crystal & symmetry & case & theory & density of states within about 0.4 eV of the Fermi energy [states/eV per atom] & degree of spin polarisation around E_F [%] & maximum atom-resolved spin moment [μB] \\
\hline
Mn3P & I-4 & -0.8% uniaxial strain along [001] & HSE06 & 0.342 & -7.15 & 3.276 \\